DFT results

* Si(100)-(2×1) with one OH and one H coadsorbed on each dimer in a non-alternating arrangement along the row, C atom (in C5H8O2; bonded to 2 C and O) of reacted acetylacetone (enol) (inserted into a surface Si-Si bond), coverage 0.85 per nm²: r2SCAN on r2SCAN+rVV10 geometries (remark: other products may be lower) Bader charge on C in the ground state 0.27 e, net Bader charge of the core-ionized carbon atom, core-hole charge included -0.63 e, Bader electrons gained by the adsorbate upon core-hole creation (overestimates the charge transfer) 0.23
* cluster of 5 copper atoms on the molybdenum (110) surface with half a monolayer of oxygen ordered (2×1) in threefold hollow sites, lowest form found, unreacted with the surface: RPBE (remark: the same calculation in r2SCAN+rVV10 missed its lab check; a larger cell may hold a lower, longer shape; rests on an intact structure that is metastable against reacting with the surface) E_3 + E_2 − EN (adsorbed clusters, N the total number of atoms) -0.17 eV
* HZO in Pc, monoclinic, C dopant on an O site (C_{O}), polar orthorhombic phase, Hf and Zr in alternate (001) planes, charge -2, on the O site with 2 Hf at 2.12 to 2.24 Å and 2 Zr at 2.15 to 2.26 Å, atom: Hf with 6 O at 2.07 to 2.27 Å and 1 C at 2.09 Å, 2.1 Å from the defect: r²SCAN ground-state Bader charge of Hf 2.51 e, Hf Bader charge variation ΔQ with respect to the perfect lattice -0.15 e
* homogeneous gas-phase silylation step B(CH3)3 + SiH4 → CH3B(CH3)SiH3 + CH4: transition-state theory with Eckart tunneling on CCSD(T)//ωB97X-D3(BJ) (remark: not checked against measurements) log10 of the bimolecular rate constant in cm³/(molecule·s) at 100 °C (high-pressure limit) -32.0, log10 of the bimolecular rate constant in cm³/(molecule·s) at 200 °C (high-pressure limit) -28.0, log10 of the bimolecular rate constant in cm³/(molecule·s) at 300 °C (high-pressure limit) -25.4, log10 of the bimolecular rate constant in cm³/(molecule·s) at 400 °C (high-pressure limit) -23.4
* α-cristobalite SiO2(101) slab with single (Q3) silanols at a coverage of 4.9 nm⁻², Cl atom (in Cl3HTa; bonded to Ta; Cl-Ta 2.25 Å) of the adsorbed product of the step O-TaCl4* + SiH4 → O-TaHCl3* + SiH3Cl (earlier: TaCl5 binds at O-H and loses Cl as HCl), coverage 0.61 per nm²: PBEsol ΔSCF on r2SCAN+rVV10 geometries (remark: not checked against measurements; the product may have lower forms) ΔEB(Cl 2p3/2) vs. the mean for inequivalent Ta-bound Cl in TaCl5(g) -0.31 eV
* 4H-SiC in P63mc, interstitial C next to interstitial O, 4H polytype, charge +1, Cs symmetry, local vibrational mode: the 2nd highest of 4, shared by the defect's C and O: r²SCAN mode frequency (harmonic) 1097 cm-1, harmonic LVM frequency (defect carbon as ¹³C instead of ¹²C) 1080 cm-1, harmonic wavenumber after ¹⁶O → ¹⁸O isotopic substitution of the defect's oxygen 1094 cm-1, harmonic LVM frequency ω with ¹³C instead of ¹²C at one C neighbor 1.47 Å from the defect O atom 1084 cm-1
* bare tungsten(110), pentakis(dimethylamido)tantalum adsorbed on a full inhibitor layer of butanethiol (bound by BuSH → C4H9* + S* + ½ H2; 2.7 per nm²), 1.48 nm² cell: r2SCAN+rVV10 min. d(H···H) between adsorbate and inhibitor 2.16 angstrom, height of the precursor Ta atom above the topmost heavy atom of the undisturbed layer 2.6 angstrom, net QTAIM (Bader) charge of the adsorbed species 0.01 e
* gas-phase dissociative ionization e⁻ + SiH(OMe)2 → Si(OMe)2 + H⁺ + 2 e⁻: PBE0-D3(BJ)//ωB97X-D3(BJ) (remark: not checked against measurements) minimum energy thermochemically required for the reaction at 0 K 15.41 eV
* gaseous MoCp, name: (cyclopentadienyl)molybdenum: binary-encounter-Bethe (BEB) theory on Hartree-Fock orbitals with an ωB97M-V threshold (remark: not checked against measurements; Hartree-Fock's electronic state may differ from DFT's) maximum total EI cross section 16.5 Å², energy of the electron-impact ionisation cross-section maximum 68 eV
* gallium(III) phosphide, Hf dopant on a Ga site (Hf_{Ga}): DD-RSH-CAM (remark: spin-orbit coupling matters here, and is left out; less sure for a partly filled d or f shell; this method missed its lab check) trap level Et − Ev (+1/0) 1.64 eV, trap depth Ec − Et (+1/0) 0.67 eV, trap level Et − Ev (0/-1) 2.14 eV, trap depth Ec − Et (0/-1) 0.17 eV
* gallium(III) nitride, complex of a N monovacancy and a Ga monovacancy (V_{N}–V_{Ga}), net spin 2 μB at charge +2 and 1 μB at charge +1: HISS + one-dimensional multiphonon theory with HSE06 coupling (remark: from an extrapolated curve; such values missed their lab check badly, and real capture can be far faster) σp (direct multiphonon, 300 K, q = +1) 1.3e-18 cm²
* initially bare cubic TaN(100), after replacing 1.3 N per nm² by O, 0.77 nm² cell: r2SCAN+rVV10 (remark: a rebuilt layer, which a real surface needn't reach; r2SCAN+rVV10's magnetism here may be an artefact; the starting surface has a lower form) φ 3.94 eV, ΔWF vs. unmodified surface 0.82 eV
* titanium disilicide in Fddd, orthorhombic, bound H–vacancy pair, with the vacancy on the Si site,, H next to 1 Si and 2 Ti, including the vacancy's formation, H taken from H2 gas, removed Si referred to the pure element: r²SCAN (remark: not checked against measurements) dissolution energy neglecting zero-point vibrations 2.24 eV, dissolution energy including zero-point vibrational energy 2.28 eV
* solid Zn(tmeda)(C3H9SSi)2 (C3H9SSi has SMILES C[Si](C)(C)[S-]), molecular crystal, space group C2/c, 6 formula units per primitive cell, an ordered model of a disordered crystal: rev-vdW-DF2 (remark: this method missed its lab check on differences between like compounds; this functional's sublimation energies depend on the pseudopotentials) static-lattice sublimation energy 138.8 kJ/mol, ΔH_sub(298 K) estimated as ΔE_static − 2RT 133.8 kJ/mol, ΔE (crystal → unrelaxed gas-phase molecules) 148.9 kJ/mol, molecular relaxation energy (gas-phase minimum minus isolated molecule at its crystal geometry) -10.1 kJ/mol
* bare NiSi(010), in the setting Pnma, whose b is the shortest axis, C atom (in C2H3O; bonded to 3 H and C) of reacted acetic acid (split into C2H3O (on Ni and Si) and OH (on Si)), coverage 0.89 per nm²: r2SCAN ΔSCF on r2SCAN+rVV10 geometries (remark: not checked against measurements; the thin slab distorts; the surface is metastable, as it has a lower form; other products may be lower) ΔBE(C 1s) vs. C bonded to 3 H and C in AcOH(g) after adding Φ of the adsorbate-free surface -2.62 eV, C 1s BE shift due to initial-state effects (reference: C attached to 3 H and one other C in an isolated AcOH molecule, after addition of the work function of the surface without adsorbate) -0.07 eV, final-state term of the C 1s CLS (ref. C bound to 3 H and C in AcOH gas, adsorbate-free surface WF added) -2.55 eV
* intermediate formed during Ge–O scission of Ge(OH)3-OGeH3 (GeO2 model cluster) by OH⁻ in water, 3 further explicit waters, etchant at 1 mol/L, associative path; at this point: adduct: ωB97M-V/SMD//B3LYP-D4 Wiberg index of the scissile Ge–O bond to the leaving group 0.58, IAO net charge q(Ge) of the central atom 1.70 e, partial charge on the leaving oxygen from intrinsic atomic orbital analysis -0.94 e
* gas-phase dissociation ZnEt(nBu) → Zn(nBu) + C2H5: PBE0-D3(BJ)//ωB97X-D3(BJ) (remark: not checked against measurements) D_0 2.71 eV
* bare copper(111), reaction [C8H17S]* + Ru(tmm)(CO)3 → [C8H17S]Ru(tmm)(CO)2* + CO (Ru(tmm)(CO)3 = tricarbonyl(trimethylenemethane)ruthenium) at a full inhibitor layer of 1-octanethiol (bound by OctSH → C8H17S* + ½ H2; 6.1 per nm²), 1.48 nm² cell: optB88-vdW//r2SCAN+rVV10 (remark: not checked against measurements; from a constrained structure, not a true saddle) ΔE‡ relative to the separated reactants 9.02 eV, transition-state energy relative to the adsorbed state 9.47 eV
* CH4* on Ir(111): rev-vdW-DF2 (remark: this method missed its lab check) adsorbate binding energy (negative = attractive) -0.14 eV
* NH2/NH-terminated amorphous Si3N4 (4.3 NH2/nm², 4.3 NH/nm²), reaction N-H* + HfCpCl3 → N-Hf(C5H5)Cl2* + HCl (HfCpCl3 = trichloro(cyclopentadienyl)hafnium) at a full inhibitor layer of acetylacetone (enol) (bound by Hacac + NH2* → C5H7O2* + NH3; 3.4 per nm²), 1.16 nm² cell, gas at 10 Pa: transition-state theory on ωB97M-V//r2SCAN+rVV10 (remark: not checked against measurements; from a constrained structure, not a true saddle; its edge-sharing tetrahedra may be unusually reactive; one patch of a glass that a learned potential made; the slab has a lower form; with estimated vibrations) log10(k/s⁻¹) from the adsorbed state at 250 °C -45.2
* the reaction CCHCHCHCCHCH2CO* → CCHCHCHCCCH2CO* + H* on Rh(211): RPBE//rev-vdW-DF2 activation barrier relative to the adsorbed reactant 0.67 eV
* sapphire (aluminum oxide), Ni interstitial (Ni_{i}), charge 0: r²SCAN (remark: such values missed their lab check) O 1s binding energy shift from the defect-free crystal in the initial-state approximation, for one atom 1.8 Å from the defect centre (lower value of 2 site types at this distance) 0.00 eV, initial-state chemical shift of the oxygen 1s binding energy, referenced to the perfect lattice, for the atom with the higher value of 2 distinct kinds lying 1.8 Å from the centre of the defect 0.41 eV, initial-state O 1s core-level binding-energy shift relative to the perfect crystal, averaged over 2 atoms 2.2 Å from the defect center 0.09 eV, ΔEB(O 1s) w.r.t. perfect bulk (initial-state approx., 1 atom, 2.6 Å from defect center) 0.07 eV, O 1s binding energy shift from the defect-free crystal in the initial-state approximation, for one atom 2.7 Å from the defect centre (lower value of 2 site types at this distance) -0.03 eV, initial-state chemical shift of the oxygen 1s binding energy, referenced to the perfect lattice, for the atom with the higher value of 2 distinct kinds lying 2.7 Å from the centre of the defect 0.07 eV
* single Sc atom on freestanding pristine monolayer 1T-TiS2: rev-vdW-DF2 on r2SCAN+rVV10 geometries (remark: the same calculation in r2SCAN+rVV10 missed its lab check) binding energy at the most stable site, relative to the free atom (positive = bound) 6.10 eV, saddle-point energy for passing through, measured from the free-atom limit -3.51 eV
* Si–O bond cleavage in SiH2(OSiH3)–OSiH3 (HSQ cluster model) by HF2⁻ in aqueous solution, 3 further explicit waters, etchant at 1 mol/L, associative path: PBE0-D3(BJ)/SMD//B3LYP-D4 (remark: this method missed its lab check) Δ‡G at 25 °C (greatest increase from the reactants or any preceding local minimum) 51.3 kJ/mol, log10 of the Eyring rate constant per bond (s⁻¹) at 25 °C and 1 M etchant 3.8
* the gas-phase abstraction In(CH3)3 + OH → In(CH2)(CH3)2 + H2O: r2SCAN-D4//ωB97X-D3(BJ) (remark: the same calculation in ωB97M-V missed its lab check on activation energies; the saddle lies below the separated products) activation enthalpy at 298 K relative to the separated reactants on the doublet surface -82.3 kJ/mol
* HF-treated amorphous HfO2 (bare before treatment, 7.5 HF/nm² adsorbed), 1.20 nm² cell: r2SCAN+rVV10 (remark: a rebuilt layer, which a real surface needn't reach; one patch of a glass that a learned potential made) mean net atomic charge (Bader) before modification, surface Hf that gains 1 added F neighbors 2.66 e, Q_Bader (mean, after modification) of surface Hf bonded to 1 added F 2.75 e, mean interatomic distance, prior to modification, along the Hf–O back bonds that stay intact, for surface Hf binding 1 added F 2.115 angstrom, mean Hf–O back-bond length after modification, intact back bonds of surface Hf bonded to 1 added F 2.131 angstrom
* gallium(III) arsenide, Mg interstitial (Mg_{i}), in the growth that favours it most, with chemical potentials relative to the elements of -0.72 eV for Mg: r2SCAN with HSE06 band edges (remark: a lower state may be missing; not checked against measurements) formation energy at the VBM for charge state +2 0.62 eV, defect formation energy at mid-gap 1.98 eV
* vapor-phase elimination of atomic S from COS to give CO: B2GP-PLYP-D3(BJ)//ωB97X-D3(BJ) (remark: not checked against measurements) D_0 3.22 eV
* electron-induced heterolytic dissociation BCl2(OH2) → BCl2⁻ + H2O⁺ in the gas phase: B2GP-PLYP-D3(BJ)//ωB97X-D3(BJ) (remark: not checked against measurements) minimum energy thermochemically required for the reaction at 0 K 11.52 eV
* CH3CH2CH2C adsorbed on Ru(0001): optB88-vdW//rev-vdW-DF2 (remark: the same calculation in rev-vdW-DF2 missed its lab check) formation energy (reference species: CH4(g), H2(g)) 1.90 eV
* Si–O bond cleavage in Si(OH)3-OSiH3 (SiO2 cluster model) by HF with HCl in aqueous solution, 3 further explicit waters, etchant at 1 mol/L, its parts already together, an alternative to the lowest path found, associative path: r2SCAN-D4/SMD//B3LYP-D4 (remark: this method missed its lab check) Δ‡G at 25 °C (greatest increase from the reactants or any preceding local minimum) 54.7 kJ/mol
* zinc-blende GeSi in F-43m, Ga on Ge's site, ordered model, charge -1, no free-carrier scattering, 1e20 defects/cm³, 300 K, relaxation-time approximation: r2SCAN + T-matrix and Boltzmann transport (remark: this method missed its lab check on dopants that give free carriers; the real, disordered material conducts heat much less well) 50% accumulation frequency of the lattice thermal conductivity 2.0 THz, phonon MFP Λ at κ_cum/κL = 50% 850 nm